Computed values

| Crystal | Case | Functional | Remark | Total electron-impact ionization cross section at 70 eV [Å²] | Total electron-impact ionization cross section at 100 eV [Å²] | Total electron-impact ionization cross section at 200 eV [Å²] | Total electron-impact ionization cross section at 500 eV [Å²] | Total electron-impact ionization cross section at 1000 eV [Å²] |
|---|---|---|---|---|---|---|---|---|
| gaseous HfCl3(NMe2) | name: trichloro(dimethylamido)hafnium | binary-encounter-Bethe (BEB) theory on G0W0 levels//ωB97X-D3(BJ) | not checked against measurements | 22.5 | 21.7 | 16.9 | 9.79 | 5.90 |
| gaseous Ru(allyl)I(CO) | name: (allyl)(carbonyl)iodoruthenium | binary-encounter-Bethe (BEB) theory on G0W0 levels//ωB97X-D3(BJ) | not checked against measurements | 22.6 | 21.7 | 17.1 | 10.0 | 6.06 |
| gaseous SbMe | name: methylantimony | binary-encounter-Bethe (BEB) theory on G0W0 levels//ωB97X-D3(BJ) | not checked against measurements | 8.50 | 7.77 | 5.66 | 3.11 | 1.84 |
| gaseous WO2(NMe2)2 | name: bis(dimethylamido)dioxotungsten | binary-encounter-Bethe (BEB) theory on G0W0 levels//ωB97X-D3(BJ) | not checked against measurements | 24.5 | 24.2 | 19.7 | 11.8 | 7.19 |
| gaseous Os(OH)2 | name: dihydroxoosmium | binary-encounter-Bethe (BEB) theory on G0W0 levels//ωB97X-D3(BJ) | not checked against measurements; a ground state's spin is unsure | 10.8 | 10.6 | 8.70 | 5.27 | 3.24 |
| gaseous MoI3 | name: molybdenum triiodide | binary-encounter-Bethe (BEB) theory on G0W0 levels//ωB97X-D3(BJ) | not checked against measurements | 21.7 | 19.9 | 14.6 | 8.11 | 4.80 |
| gaseous NbI2 | name: niobium diiodide | binary-encounter-Bethe (BEB) theory on G0W0 levels//ωB97X-D3(BJ) | not checked against measurements | 16.6 | 15.2 | 11.1 | 6.16 | 3.65 |
| gaseous WPhF5 | name: pentafluoro(phenyl)tungsten | binary-encounter-Bethe (BEB) theory on G0W0 levels//ωB97X-D3(BJ) | not checked against measurements | 22.3 | 22.8 | 19.4 | 12.2 | 7.57 |
| gaseous SbCl2(NHtBu) | name: (tert-butylamido)dichloroantimony | binary-encounter-Bethe (BEB) theory on G0W0 levels//ωB97X-D3(BJ) | not checked against measurements | 25.3 | 24.2 | 18.7 | 10.8 | 6.45 |